Simulation summary

Calculations on Ga₃As₂Sb (Cm) with PBEsol+D3(BJ) (remark: doubtful: it includes the strain energy of another functional's geometry) yield an enthalpy of formation of -0.18 eV/atom.